Calculated properties

r²SCAN gives ordered Cs0.25K0.25Rb0.5LiTe [I4mm, tetragonal] (+0.75% equibiaxial strain in (001)) an out-of-plane strain ε⊥ for the (001) orientation of -0.679 %.
r²SCAN gives Ir3In2Al [P4/mmm] (+3.6% biaxial strain in the (001) plane) an out-of-plane strain ε⊥ for the (001) orientation of -4.496 %.
r²SCAN predicts that Ga2PN [P4/mmm, tetragonal] (+1.2% equibiaxial strain in (001)) has an out-of-plane strain ε⊥ for the (001) orientation of -0.685 %.
r²SCAN gives Ba2InO3Br [P4/nmm] (+1% biaxial strain in the (001) plane) an out-of-plane strain ε⊥ for the (001) orientation of -1.068 %.